crystal & space group & system & measured & method & remark & result \\
\hline
Pd9CdIn2 & P-3m1 & - & - & HSE06 & without LO-TO splitting & top zone-centre optical mode 193 cm-1 \\
ZnSnP$_2$ (zinc tin phosphide) & No. 160 & - & - & r2SCAN & - & average volume per atom 22.6 A^3/atom \\
K2PtS2 & Cmc21 & at 1 GPa & - & AM05 & - & theoretical VBM–CBM gap 1.22 eV \\
NiCu$_3$ & No. 194 & on the lattice of Cu3Al & - & HSE06 & - & N(E) within ~0.2 eV of E$_F$ 0.300 states/eV per atom \\
La$_2$GeMoO$_8$ & No. 82 & +1.6% biaxial strain in the (001) plane & - & r2SCAN & - & static ε$_r$ 16.6 \\
PtFe$_3$N & No. 221 & - & saturation moment per atom 1.55 μB & r²SCAN+SOC & - & net magnetic moment μ 1.75 μB per atom \\
TiZr$_2$Zn$_3$N$_6$ & No. 157 & - & - & PET-OMat-S+D3(BJ) (machine-learned potential) & - & bulk modulus B$_0$ 183 GPa \\
orthorhombic silicon diselenide & No. 72 & - & SiSe2 (phase not stated): band gap 2.4 eV & HSE12s & - & theoretical VBM–CBM gap 2.64 eV \\
Ni$_2$PtTi & No. 123 & - & - & PBEsol & - & elastic-constant Debye temperature T$_D$ 454.1 K \\
ReSeTe & No. 6 & - & - & HSE06+D3(BJ) & - & formation energy per atom -0.11 eV per atom \\
CdMgS$_2$ & No. 160 & - & - & AM05 & - & theoretical VBM–CBM gap 2.02 eV \\
Rb2Na2STe & P4mm & - & - & r2SCAN & - & formation energy per atom -1.23 eV per atom \\